DFT-PBEsol gives Hf2 Ru1 (P4/mmm) a N(E) within ~0.2 eV of E_F of 0.692 states/eV per atom.
vdW-DF3-opt2 gives S1 Sc3 Se1 (P2/m) a N(E) within ~0.2 eV of E_F of 0.881 states/eV per atom.
DFT (LDA) predicts that H1 N2 Sr2 (C2/c) has a N(E) within ~0.2 eV of E_F of 0.398 states/eV per atom.
DFT (LDA) predicts that Ag1 Bi4 Ni1 (P4/mmm) has a N(E) within ~0.2 eV of E_F of 0.366 states/eV per atom.
DFT (LDA) predicts that P2 Pt3 (P-4m2) (cell parameters taken from Rh3P2) has a N(E) within ~0.2 eV of E_F of 0.566 states/eV per atom.
DFT-HSE06 predicts that Co1 Cu2 Ni3 (P2/m) has a N(E) within ~0.2 eV of E_F of 0.296 states/eV per atom, a spin polarization P close to the Fermi level of -21.91 % and a largest single-site spin moment (m_max) of 2.270 Bohr magnetons.
AM05 predicts that Al1 Ru1 (P4_2/mmc) has a N(E) within ~0.2 eV of E_F of 1.078 states/eV per atom.
TM predicts that Ni1 Ru1 Y2 Zn1 (Imm2) has a N(E) within ~0.2 eV of E_F of 0.663 states/eV per atom.
HSE12s predicts that Cd1 Cu1 Y1 (I4mm) has a N(E) within ~0.2 eV of E_F of 0.533 states/eV per atom and a Fermi-surface average of v_F of 5.933 10⁵ m/s.
vdW-DF-C09 predicts that Au3 La2 Zn1 (Pmm2) has a N(E) within ~0.2 eV of E_F of 0.738 states/eV per atom.
DFT-HSE06 gives Al3 Cu1 (C2/c) a N(E) within ~0.2 eV of E_F of 0.298 states/eV per atom.
r²SCAN+SOC gives C3 Nb3 Ti1 (R3m) a N(E) within ~0.2 eV of E_F of 0.548 states/eV per atom.
DFT-HSE06 gives Cu1 Si1 Zn4 (P4/mmm) a N(E) within ~0.2 eV of E_F of 0.234 states/eV per atom.
optPBE-vdW predicts that Ru2 Ta1 (P6_3/mmc) has a N(E) within ~0.2 eV of E_F of 0.957 states/eV per atom.
DFT-HSE06 gives C1 Y2 (P6_3/mmc) a N(E) within ~0.2 eV of E_F of 0.525 states/eV per atom.
DFT-r2SCAN predicts that Ti3S3Se2Te (R3) (at 1.5 GPa) has a N(E) within ~0.2 eV of E_F of 0.259 states/eV per atom.
DFT-PBEsol gives In2 N1 Sb1 (R3m) a N(E) within ~0.2 eV of E_F of 0.395 states/eV per atom.
AM05 predicts that Hf1 La2 Y1 (Pmmm) has a N(E) within ~0.2 eV of E_F of 1.179 states/eV per atom and a Fermi-surface average of v_F of 3.402 10⁵ m/s.
rev-vdW-DF2 predicts that Sb1 Ti1 W2 (P4_2/mmc) has a N(E) within ~0.2 eV of E_F of 0.539 states/eV per atom.
HSE12+SOC gives Ge1 Pt2 (P6_3/mmc) a N(E) within ~0.2 eV of E_F of 0.332 states/eV per atom.
WC gives AgCuIn (I4mm) (-4.5% biaxial strain in the (100) plane) a N(E) within ~0.2 eV of E_F of 0.256 states/eV per atom, a Fermi-surface average of v_F of 11.49 10⁵ m/s, a ΔE vs. the undeformed cell of 3.311 meV/atom and a mean in-plane stress (negative in compression) of -0.628 GPa.
SCAN+rVV10 predicts that Au1 Nb1 Ti1 (P4/nmm) (at a pressure of 4 GPa) has a N(E) within ~0.2 eV of E_F of 0.819 states/eV per atom.
HISS predicts that ordered Hf0.5Zr1.5SnN (P3m1) has a N(E) within ~0.2 eV of E_F of 0.338 states/eV per atom.
DFT-r2SCAN gives ordered Hf1.5Ti0.5AlC (P3m1) a N(E) within ~0.2 eV of E_F of 0.295 states/eV per atom.
r²SCAN+D4 gives GaB2Sb3 (P3m1) a N(E) within ~0.2 eV of E_F of 0.062 states/eV per atom.
r²SCAN+D3(BJ)+SOC gives Cu1 Pt1 W1 (P4/nmm) a N(E) within ~0.2 eV of E_F of 0.414 states/eV per atom.
DFT-r2SCAN gives N4 Nb2 Ti1 V1 (Pmm2) a N(E) within ~0.2 eV of E_F of 0.422 states/eV per atom.
DFT-PBEsol predicts that Ag1 Ni1 Ti2 (P4/mmm) (cell parameters taken from Sc2NiAg) has a N(E) within ~0.2 eV of E_F of 1.623 states/eV per atom, a Fermi-surface average of v_F of 1.908 10⁵ m/s, a spin polarization P close to the Fermi level of 30.42 %, a largest single-site spin moment (m_max) of 0.499 Bohr magnetons, an isotropically averaged Drude plasma energy of 3.916 eV and a basal-plane Drude plasma energy ħω_p of 4.127 eV.
DFT-HSE06 gives MgYCu2Si2 (P-3m1) (on the lattice of MgYPt2Si2) a N(E) within ~0.2 eV of E_F of 0.299 states/eV per atom.
BEEF-vdW predicts that Mo1 Si1 W2 (P4_2/mmc) has a N(E) within ~0.2 eV of E_F of 0.458 states/eV per atom.
DFT (LDA) predicts that AuAg3 (P63/mmc) has a N(E) within ~0.2 eV of E_F of 0.291 states/eV per atom.
PBEsol+SOC gives Fe2 Si1 (P-3m1) ((0001)-plane biaxial strain: +1%) a N(E) within ~0.2 eV of E_F of 0.594 states/eV per atom, a largest single-site spin moment (m_max) of 2.530 Bohr magnetons and a magnitude of the largest atomic orbital magnetic moment of 0.044 Bohr magnetons.